At the GGA-PBE level, W<sub>2</sub>MoSi<sub>6</sub> (Immm) shows a near-Fermi-level density of states (DOS, window half-width ≈ 0.4 eV) of 0.135 states/eV per atom. According to MEAM (force field), TiCo (R-3m) has a V/N of 13.2 A^3/atom. According to LDA, the (001) surface plane of titanium dioxide (Pnma) (9.1 Å thick) has an EA of 4.49 eV. Experiment gives TiO2 (phase not stated) an electron affinity of 3.9 eV. According to HSE06@PBE, the (100) surface plane of K<sub>2</sub>MgCl<sub>4</sub> (I4/mmm) (12.3 Å thick) has a theoretical electronic band gap of 5.77 eV. According to HSE06@PBE, the (001) surface plane of LiAgF<sub>4</sub> (P2<sub>1</sub>/c) (8.1 Å thick) has a valence band maximum below the vacuum level of 10.61 eV. According to GGA-PBE, a two-dimensional crystal of tantalum diselenide (P6<sub>3</sub>/mmc) (2 monolayers) has a D(E<sub>F</sub>) of 0.905 states/eV per atom. At the GGA-PBEsol level, a neutral H interstitial (H<sub>i</sub>) in Al<sub>7</sub>Mo (Pm-3) (relative to the pure elements, supercell of 32 atoms) shows an E<sub>form</sub> of -0.07 eV. According to GGA-PBEsol, TiVO<sub>4</sub> (P-42<sub>1</sub>m) has a bulk modulus B of 234 GPa.